{"formula": "K2SnBi", "sg": "Pbcm", "case": "r2SCAN structure, axes c < a < b", "xc": "r2SCAN+SOC + Boltzmann transport with a constant relaxation time", "remark": "the same calculation in r2SCAN missed its lab check on Hall coefficients for a constant mean free path; without dispersion, so weakly bound layers or chains may lie too far apart; a component's sign depends on the scattering that is assumed; so anisotropic that a polycrystal's value can lie far from the mean", "ordinary Hall coefficient R0 at 295 K in a weak field parallel to a (negative for electron-like carriers) [×10⁻¹⁰ m³/C]": 10.1, "ordinary Hall effect (OHE) coefficient in a weak b-axis magnetic field at 295 K (negative for electrons) [×10⁻¹⁰ m³/C]": 91.4, "low-field ordinary Hall coeff. (295 K, B ∥ c, n-type negative) [×10⁻¹⁰ m³/C]": -333, "ordinary Hall coefficient R0 in the weak-field limit at 295 K, averaged over directions (negative for electron-like carriers) [×10⁻¹⁰ m³/C]": -77.0}
{"formula": "TaIrSi", "sg": "Pnma", "case": "r2SCAN structure, axes b < a < c", "xc": "r2SCAN+SOC + Boltzmann transport with a constant relaxation time", "remark": "the same calculation in r2SCAN missed its lab check on Hall coefficients for a constant mean free path; a component's sign depends on the scattering that is assumed", "ordinary Hall coefficient R0 at 295 K in a weak field parallel to a (negative for electron-like carriers) [×10⁻¹⁰ m³/C]": -9.06, "ordinary Hall effect (OHE) coefficient in a weak b-axis magnetic field at 295 K (negative for electrons) [×10⁻¹⁰ m³/C]": -4.22, "low-field ordinary Hall coeff. (295 K, B ∥ c, n-type negative) [×10⁻¹⁰ m³/C]": -33.1, "ordinary Hall coefficient R0 in the weak-field limit at 295 K, averaged over directions (negative for electron-like carriers) [×10⁻¹⁰ m³/C]": -15.4}
{"formula": "sudburyite (palladium monoantimonide)", "case": "r2SCAN structure", "xc": "r2SCAN+SOC + Boltzmann transport with a constant relaxation time", "remark": "the same calculation in r2SCAN missed its lab check on Hall coefficients for a constant mean free path", "ordinary Hall coefficient R0 at 295 K in a weak field parallel to a (negative for electron-like carriers) [×10⁻¹⁰ m³/C]": 0.167, "low-field ordinary Hall coeff. (295 K, B ∥ c, n-type negative) [×10⁻¹⁰ m³/C]": -1.59, "ordinary Hall coefficient R0 in the weak-field limit at 295 K, averaged over directions (negative for electron-like carriers) [×10⁻¹⁰ m³/C]": -0.420}
{"formula": "SrHg2In2", "sg": "I4/mmm", "case": "r2SCAN structure", "xc": "LAK + Boltzmann transport with a constant relaxation time", "remark": "the same calculation in r2SCAN missed its lab check on Hall coefficients for a constant mean free path; a component's sign depends on the scattering that is assumed", "ordinary Hall coefficient R0 at 295 K in a weak field parallel to a (negative for electron-like carriers) [×10⁻¹⁰ m³/C]": 2.85, "low-field ordinary Hall coeff. (295 K, B ∥ c, n-type negative) [×10⁻¹⁰ m³/C]": -1.16, "ordinary Hall coefficient R0 in the weak-field limit at 295 K, averaged over directions (negative for electron-like carriers) [×10⁻¹⁰ m³/C]": 1.51}
{"formula": "Ca3Pd", "sg": "Pnma", "case": "r2SCAN structure, axes c < a < b", "xc": "HSE06 + Boltzmann transport with a constant relaxation time", "remark": "the same calculation in r2SCAN missed its lab check on Hall coefficients for a constant mean free path; the mean Hall coefficient's sign depends on the scattering that is assumed", "ordinary Hall coefficient R0 at 295 K in a weak field parallel to a (negative for electron-like carriers) [×10⁻¹⁰ m³/C]": -3.18, "ordinary Hall effect (OHE) coefficient in a weak b-axis magnetic field at 295 K (negative for electrons) [×10⁻¹⁰ m³/C]": -1.92, "low-field ordinary Hall coeff. (295 K, B ∥ c, n-type negative) [×10⁻¹⁰ m³/C]": 1.65, "ordinary Hall coefficient R0 in the weak-field limit at 295 K, averaged over directions (negative for electron-like carriers) [×10⁻¹⁰ m³/C]": -1.15}
{"formula": "Ca2AgSi3", "sg": "Fmmm", "case": "r2SCAN structure, axes a < b < c", "xc": "r2SCAN+SOC + Boltzmann transport with a constant relaxation time", "remark": "the same calculation in r2SCAN missed its lab check on Hall coefficients for a constant mean free path; the mean Hall coefficient's sign depends on the scattering that is assumed; so anisotropic that a polycrystal's value can lie far from the mean", "ordinary Hall coefficient R0 at 295 K in a weak field parallel to a (negative for electron-like carriers) [×10⁻¹⁰ m³/C]": 1.42, "ordinary Hall effect (OHE) coefficient in a weak b-axis magnetic field at 295 K (negative for electrons) [×10⁻¹⁰ m³/C]": -14.2, "low-field ordinary Hall coeff. (295 K, B ∥ c, n-type negative) [×10⁻¹⁰ m³/C]": 17.4, "ordinary Hall coefficient R0 in the weak-field limit at 295 K, averaged over directions (negative for electron-like carriers) [×10⁻¹⁰ m³/C]": 1.51}
{"formula": "IrTe2", "sg": "P-3m1", "xc": "PBEsol + Boltzmann transport with electron-phonon scattering", "remark": "the same calculation in r2SCAN missed its lab check on Hall coefficients for a constant mean free path; without dispersion, so weakly bound layers or chains may lie too far apart", "ordinary Hall coefficient R0 at 295 K in a weak field parallel to a (negative for electron-like carriers) [×10⁻¹⁰ m³/C]": -0.569, "low-field ordinary Hall coeff. (295 K, B ∥ c, n-type negative) [×10⁻¹⁰ m³/C]": -1.60, "ordinary Hall coefficient R0 in the weak-field limit at 295 K, averaged over directions (negative for electron-like carriers) [×10⁻¹⁰ m³/C]": -0.914, "295 K Hall mobility calculated from directional means (phonon scattering only) [cm²/Vs]": 2.7}
{"formula": "SnP", "sg": "I4mm", "xc": "RPBE + Boltzmann transport with electron-phonon scattering", "remark": "the same calculation in r2SCAN missed its lab check on Hall coefficients for a constant mean free path; so anisotropic that a polycrystal's value can lie far from the mean", "ordinary Hall coefficient R0 at 295 K in a weak field parallel to a (negative for electron-like carriers) [×10⁻¹⁰ m³/C]": -2.18, "low-field ordinary Hall coeff. (295 K, B ∥ c, n-type negative) [×10⁻¹⁰ m³/C]": -2.29, "ordinary Hall coefficient R0 in the weak-field limit at 295 K, averaged over directions (negative for electron-like carriers) [×10⁻¹⁰ m³/C]": -2.22, "295 K Hall mobility calculated from directional means (phonon scattering only) [cm²/Vs]": 21}
{"formula": "SrAuSi3", "sg": "I4mm", "case": "r2SCAN structure", "xc": "LAK + Boltzmann transport with a constant relaxation time", "remark": "the same calculation in r2SCAN missed its lab check on Hall coefficients for a constant mean free path; so anisotropic that a polycrystal's value can lie far from the mean", "ordinary Hall coefficient R0 at 295 K in a weak field parallel to a (negative for electron-like carriers) [×10⁻¹⁰ m³/C]": 5.43, "low-field ordinary Hall coeff. (295 K, B ∥ c, n-type negative) [×10⁻¹⁰ m³/C]": 6.04, "ordinary Hall coefficient R0 in the weak-field limit at 295 K, averaged over directions (negative for electron-like carriers) [×10⁻¹⁰ m³/C]": 5.64}
{"formula": "Sc3TlB", "sg": "Pm-3m", "case": "r2SCAN structure", "xc": "r2SCAN+SOC + Boltzmann transport with a constant relaxation time", "remark": "the same calculation in r2SCAN missed its lab check on Hall coefficients for a constant mean free path", "low-field ordinary Hall constant at 295 K (positive if hole-like) [×10⁻¹⁰ m³/C]": 9.79}
{"formula": "Ta5Ni4P4", "sg": "I4/m", "case": "r2SCAN structure", "xc": "r2SCAN + Boltzmann transport with a constant mean free path", "remark": "this method missed its lab check", "ordinary Hall coefficient R0 at 295 K in a weak field parallel to a (negative for electron-like carriers) [×10⁻¹⁰ m³/C]": 2.62, "low-field ordinary Hall coeff. (295 K, B ∥ c, n-type negative) [×10⁻¹⁰ m³/C]": 2.39, "ordinary Hall coefficient R0 in the weak-field limit at 295 K, averaged over directions (negative for electron-like carriers) [×10⁻¹⁰ m³/C]": 2.54}
{"formula": "KHgAs", "sg": "P63/mmc", "case": "r2SCAN structure", "xc": "PBEsol + Boltzmann transport with a constant mean free path", "remark": "the same calculation in r2SCAN missed its lab check; without dispersion, so weakly bound layers or chains may lie too far apart; its Fermi surface is small, so slight doping could change this greatly; it has a gap, or nearly one, in some functional, so may be no metal; the mean Hall coefficient's sign depends on the scattering that is assumed; may not be converged; so anisotropic that a polycrystal's value can lie far from the mean", "ordinary Hall coefficient R0 at 295 K in a weak field parallel to a (negative for electron-like carriers) [×10⁻¹⁰ m³/C]": 318, "low-field ordinary Hall coeff. (295 K, B ∥ c, n-type negative) [×10⁻¹⁰ m³/C]": -333, "ordinary Hall coefficient R0 in the weak-field limit at 295 K, averaged over directions (negative for electron-like carriers) [×10⁻¹⁰ m³/C]": 101}
{"formula": "Ca2Ni3Ge2", "sg": "Pmma", "case": "r2SCAN structure, axes b < c < a", "xc": "LAK + Boltzmann transport with a constant mean free path", "remark": "the same calculation in r2SCAN missed its lab check; so anisotropic that a polycrystal's value can lie far from the mean", "ordinary Hall coefficient R0 at 295 K in a weak field parallel to a (negative for electron-like carriers) [×10⁻¹⁰ m³/C]": -4.04, "ordinary Hall effect (OHE) coefficient in a weak b-axis magnetic field at 295 K (negative for electrons) [×10⁻¹⁰ m³/C]": 7.43, "low-field ordinary Hall coeff. (295 K, B ∥ c, n-type negative) [×10⁻¹⁰ m³/C]": 2.09, "ordinary Hall coefficient R0 in the weak-field limit at 295 K, averaged over directions (negative for electron-like carriers) [×10⁻¹⁰ m³/C]": 1.83}
{"formula": "cubic Laves phase Al2Lu", "sg": "Fd-3m", "case": "r2SCAN structure", "xc": "r2SCAN+SOC + Boltzmann transport with a constant mean free path", "remark": "the same calculation in r2SCAN missed its lab check", "low-field ordinary Hall constant at 295 K (positive if hole-like) [×10⁻¹⁰ m³/C]": 2.94}
{"formula": "Ba5Al5Pb", "sg": "P-6m2", "case": "r2SCAN structure", "xc": "HSE06 + Boltzmann transport with a constant mean free path", "remark": "the same calculation in r2SCAN missed its lab check", "ordinary Hall coefficient R0 at 295 K in a weak field parallel to a (negative for electron-like carriers) [×10⁻¹⁰ m³/C]": 11.7, "low-field ordinary Hall coeff. (295 K, B ∥ c, n-type negative) [×10⁻¹⁰ m³/C]": -3.72, "ordinary Hall coefficient R0 in the weak-field limit at 295 K, averaged over directions (negative for electron-like carriers) [×10⁻¹⁰ m³/C]": 6.59}
{"formula": "Pd3Tl2Se2", "sg": "R-3m", "case": "r2SCAN structure", "xc": "LAK + Boltzmann transport with a constant mean free path", "remark": "the same calculation in r2SCAN missed its lab check", "ordinary Hall coefficient R0 at 295 K in a weak field parallel to a (negative for electron-like carriers) [×10⁻¹⁰ m³/C]": -0.684, "low-field ordinary Hall coeff. (295 K, B ∥ c, n-type negative) [×10⁻¹⁰ m³/C]": -2.75, "ordinary Hall coefficient R0 in the weak-field limit at 295 K, averaged over directions (negative for electron-like carriers) [×10⁻¹⁰ m³/C]": -1.37}